Co$_{2}$BaSi (P6$_{3}$/mmc, #194) by MACE-MPA-0 (machine-learned potential) -> volume 21 A^3/atom
Mg3ZnO4 (Pmmm) by GGA-PBEsol -> calculated energy gap 2.9 eV
ordered SnSi$_{2.5}$Ge$_{0.5}$C$_{3}$ (R3m, #160), pressurized to 7.5 GPa by r²SCAN -> lattice parameter along the a axis 3.245 Å, lattice parameter c 57.97 Å, ρ$_{calc}$ 4.925 g/cc, ⟨d$_{NN}$⟩ 1.930 Å, smallest first-neighbour distance of carbon 1.802 Å, longest C bond length in the first coordination shell 2.179 Å
ordered Mg$_{0.5}$Zn$_{0.5}$Se (P$\bar{6}$m2, #187), ε_[0001] = +3%, uniaxial by LDA (remark: doubtful: the gap is so narrow that the bands may be crossed or inverted) -> calculated min. direct gap 0.020 eV
GdZnSi (P-6m2) by HISS -> volume 20 A^3/atom
KCs$_{2}$SbF$_{6}$ (Fm$\bar{3}$m, #225) by PET-OMAD-S (machine-learned potential) -> volume 21 A^3/atom
ordered Ba$_{0.5}$Sr$_{0.5}$NiSn (Cm, #8) by r²SCAN -> lattice parameter along the a axis 12.48 Å, length of lattice vector b 4.418 Å, lattice parameter c 5.867 Å, ρ$_{calc}$ 6.048 g/cc, ⟨d$_{NN}$⟩ 2.666 Å, β (conventional cell) 100.2 deg
Mo$_{2}$TiSi$_{3}$C$_{6}$ (P3m1, #156) by HSE (remark: doubtful: it includes the strain energy of another functional's geometry) -> formation energy from the elements 0.1 eV atom⁻¹
NbHf$_{7}$C$_{2}$N$_{2}$ (Pmm2, #25) by MACE-MPA-0 (machine-learned potential) -> softest optical mode frequency at q = 0 (negative if unstable) 28.77 cm⁻¹
Al$_{3}$CrZr$_{3}$Si$_{2}$ (P$\bar{6}$2m, #189) by PBEsol+DMFT -> largest local d moment surviving at long times in the paramagnet 1.802 μ_B, largest instantaneous d-electron local moment 2.647 μ_B, effective mass enhancement 2.425
GaRh$_{2}$Ti (Fm$\bar{3}$m, #225) by GGA-PBEsol (remark: doubtful: the cell is unstable against strain in DFT) -> elastic stiffness c11 179.2 GPa, elastic stiffness c12 238.6 GPa, elastic stiffness c44 97.75 GPa
ordered CdS$_{0.4}$Se$_{0.4}$Te$_{0.2}$ (C2/m, #12) by r²SCAN (remark: doubtful: it includes the strain energy of another functional's geometry) -> formation energy from the elements -0.6 eV atom⁻¹
GaAuCu$_{2}$Se$_{4}$ (I$\bar{4}$2m, #121), +2% (100) biaxial strain by r²SCAN (remark: doubtful: the average over energy may be far from the value at the Fermi level itself, and can even change the other way) -> DOS within ~0.2 eV of E$_{F}$ 0.602 states/eV per atom
ordered HfGe$_{0.5}$Si$_{0.5}$O$_{4}$ (P$\bar{4}$m2, #115) by GGA-PBEsol -> ε$_{s}$ 24
ordered Na$_{0.5}$Li$_{0.5}$CaBr$_{3}$ (R3, #146) by HSE -> volume 30 A^3/atom
ordered Mg$_{0.25}$Hg$_{0.75}$Se (Pc, #7) by ωB97X -> calculated energy gap 4.6 eV
MgCdS2 (Cm) by r²SCAN -> calculated energy gap 2.6 eV
Mg$_{5}$Sr (P6/mmm, #191) by HSE -> softest optical mode frequency at q = 0 (negative if unstable) 69.01 cm⁻¹
InV$_{3}$N (Pm$\bar{3}$m, #221) by r²SCAN -> volume 13 A^3/atom
CuBiO2 (P21/m), -0.75% biaxial strain in the (001) plane by GGA-PBEsol (remark: doubtful) -> ε$_{s}$ 25
Cu$_{2}$SiSe$_{3}$ (P2$_{1}$/c, #14), +1.5% (001) biaxial strain by r²SCAN -> harmonic average of the effective mass of holes over crystal directions 1.285 m_e
Be3HgS4 (P-43m) by SevenNet-0 (machine-learned potential) -> K$_{0}$ 72 GPa
AlGa$_{4}$N$_{2}$As$_{3}$ (R3m, #160), -1% (0001) biaxial strain by PET-MAD-S 1.6 (machine-learned potential) -> E$_{strain}$ 2.158 meV/atom, mean in-plane stress σ$_{∥}$ (positive = tensile) -1.971 GPa
PbFeBa$_{2}$S$_{6}$ (P4/mmm, #123) by SCAN+rVV10 (remark: doubtful: it includes the strain energy of another functional's geometry) -> formation energy from the elements -1.0 eV atom⁻¹